Calculated properties

BaNi₂P₂ in I4/mmm, Ni(2p3/2) photoemission peak by HSE06 → binding energy from the Fermi level 850.69 eV
LiBeP in P4/nmm, holes by HSE06 + SOC → Seebeck coefficient at 600 K (doping 1e+18 per cm³) 642 μV/K, Seebeck coefficient at 600 K (doping 1e+19 per cm³) 444 μV/K, Seebeck coefficient at 600 K (doping 1e+20 per cm³) 248 μV/K, Seebeck coefficient at 600 K (doping 1e+21 per cm³) 83 μV/K